DFT results

DFT-r2SCAN gives a V_O complex with 2 N replacing 2 neighboring O, near the a-HfO2/a-InGaZn4O7 interface (0.2 Å into the amorphous HfO2 from interface 1) (remark: one site in one model; the defect moves or rebonds away from this site; a lower structure may be missing; involves a charge at which two N have bonded as N2 or its anion; its depth differs with its charge; not checked against measurements) a passivation reaction energy (negative if exothermic) exchanging atoms with N2 molecules and O2 molecules (Fermi level at mid-gap of amorphous InGaZn4O7) of 3.97 eV.